Calculations on a Gd-for-Ge substitution in α-GeTe [R3m, #160] with r²SCAN+rVV10 yield a nearest-neighbor Gd-Te distance (charge state +1) of 3.05 Å and a Gd displacement from the ideal lattice site, charge state +1 of 0.37 Å.